Task: estimate the r2SCAN result for tetragonal Ca5 Ga2 Pt1 (I4/mcm).
Answer: CIELAB lightness 79, a* (CIELAB colour) -2, b* value 0.00 and chroma C* 2

Q: What does r2SCAN give for hexagonal Pt3 Ti1 (P6₃/mmc)?
A: The CIELAB lightness is 83, the a* (CIELAB colour) is 1, the b* value is 0.00 and the chroma C* is 1.

Task: estimate the r2SCAN result for hexagonal As1 Sc6 Sn2 (P6̄2m).
Answer: CIELAB lightness 73, a* (CIELAB colour) 1, b* value 5 and chroma C* 5

Q: What does r²SCAN+rVV10 give for hexagonal Bi3 O1 Te3 (P6₃/m)?
A: The CIELAB lightness is 81, the a* (CIELAB colour) is 0.00, the b* value is -4 and the chroma C* is 4.

Q: What does r²SCAN+rVV10 give for monoclinic La3 N1 Rh1 Te1 (P2₁/m)?
A: The CIELAB lightness is 65, the a* (CIELAB colour) is 1, the b* value is -4 and the chroma C* is 4.

Task: estimate the r2SCAN result for monoclinic Ag1 Ba2 Ga1 Zn6 (C2/m).
Answer: CIELAB lightness 81, a* (CIELAB colour) 1, b* value 1 and chroma C* 2

Task: estimate the r2SCAN result for Sr2AuGe (P4/mmm).
Answer: CIELAB lightness 78, a* (CIELAB colour) 5, b* value 15 and chroma C* 16

Task: estimate the r2SCAN result for ZrPtIn (P-62c).
Answer: CIELAB lightness 80, a* (CIELAB colour) -1, b* value 6 and chroma C* 7

Task: estimate the r2SCAN result for monoclinic Pt5 Rh5 V2 (C2/m).
Answer: CIELAB lightness 89, a* (CIELAB colour) 0.00, b* value 0.00 and chroma C* 0.00

Q: What does r2SCAN give for monoclinic Ca2 Ga2 Ir1 (C2/m)?
A: The CIELAB lightness is 77, the a* (CIELAB colour) is -1, the b* value is 3 and the chroma C* is 3.

Q: What does r2SCAN give for tetragonal Rh2 Sc1 Sn1 (I4/mmm)?
A: The CIELAB lightness is 73, the a* (CIELAB colour) is 1, the b* value is 3 and the chroma C* is 3.

Task: estimate the r2SCAN result for orthorhombic Cu1 Ga3 Y2 (Fmmm).
Answer: CIELAB lightness 72, a* (CIELAB colour) 10, b* value 4 and chroma C* 11

Q: What does r2SCAN give for tetragonal Ba1 Ca1 La2 Rh1 (P4/mmm)?
A: The CIELAB lightness is 77, the a* (CIELAB colour) is -1, the b* value is 3 and the chroma C* is 4.

Task: estimate the r2SCAN result for orthorhombic Ag1 Ba1 Ge3 Sr1 (Fmmm).
Answer: CIELAB lightness 72, a* (CIELAB colour) -2, b* value 4 and chroma C* 4

Task: estimate the r2SCAN result for rhombohedral Au6 Ge1 Zn8 (R3̄).
Answer: CIELAB lightness 86, a* (CIELAB colour) 2, b* value 1 and chroma C* 2

Q: What does r2SCAN give for Sc5GaAl2 (I4/mcm)?
A: The CIELAB lightness is 74, the a* (CIELAB colour) is 1, the b* value is 3 and the chroma C* is 3.

Task: estimate the r2SCAN result for MgPdCuAg (F-43m).
Answer: CIELAB lightness 84, a* (CIELAB colour) 2, b* value 10 and chroma C* 10

Task: estimate the r2SCAN result for orthorhombic Cu1 Pd1 Rh1 Sc1 (Pmmm).
Answer: CIELAB lightness 81, a* (CIELAB colour) -2, b* value -2 and chroma C* 3

Q: What does r2SCAN give for orthorhombic Nb2 Ru2 Zn1 (Cmcm)?
A: The CIELAB lightness is 81, the a* (CIELAB colour) is 0.00, the b* value is -3 and the chroma C* is 3.

Q: What does r2SCAN give for hexagonal Pd3 Zn1 (P6₃/mmc)?
A: The CIELAB lightness is 80, the a* (CIELAB colour) is 2, the b* value is 2 and the chroma C* is 3.

Q: What does r2SCAN give for cubic Mg2 Ni1 Pd1 (Fm3̄m)?
A: The CIELAB lightness is 83, the a* (CIELAB colour) is -1, the b* value is 7 and the chroma C* is 7.

Task: estimate the r2SCAN result for rhombohedral Cu1 Ni2 Pd1 Sc4 (R3̄m).
Answer: CIELAB lightness 69, a* (CIELAB colour) -1, b* value 7 and chroma C* 7

Task: estimate the r2SCAN result for orthorhombic Co1 Ge1 Ta1 (Pnma).
Answer: CIELAB lightness 77, a* (CIELAB colour) 0.00, b* value 1 and chroma C* 1

Task: estimate the r2SCAN result for trigonal In6 Mg10 Zn1 (P3̄1m).
Answer: CIELAB lightness 93, a* (CIELAB colour) 1, b* value 0.00 and chroma C* 1

Task: estimate the r2SCAN result for PtGeBi (P213).
Answer: CIELAB lightness 82, a* (CIELAB colour) 2, b* value -3 and chroma C* 4

Task: estimate the r2SCAN result for orthorhombic Sn4 Y3 (Cmcm).
Answer: CIELAB lightness 76, a* (CIELAB colour) 1, b* value -2 and chroma C* 2

Q: What does r2SCAN give for cubic Ag1 Rh5 S8 (F4̄3m)?
A: The CIELAB lightness is 71, the a* (CIELAB colour) is 0.00, the b* value is 0.00 and the chroma C* is 0.00.

Task: estimate the r2SCAN result for cubic Ta1 V1 W2 (Fm3̄m).
Answer: CIELAB lightness 79, a* (CIELAB colour) 0.00, b* value 0.00 and chroma C* 0.00

Q: What does r2SCAN give for SrMg3Pd2 (P6/mmm)?
A: The CIELAB lightness is 88, the a* (CIELAB colour) is -4, the b* value is 22 and the chroma C* is 22.

Task: estimate the r2SCAN result for orthorhombic Al4 Lu1 Ni1 (Cmcm).
Answer: CIELAB lightness 81, a* (CIELAB colour) -1, b* value -1 and chroma C* 1

Task: estimate the r2SCAN result for WMo3 (R-3m).
Answer: CIELAB lightness 81, a* (CIELAB colour) 1, b* value 0.00 and chroma C* 1

Q: What does r2SCAN give for Y2Mg6Zr (P6/mmm)?
A: The CIELAB lightness is 84, the a* (CIELAB colour) is -2, the b* value is 6 and the chroma C* is 7.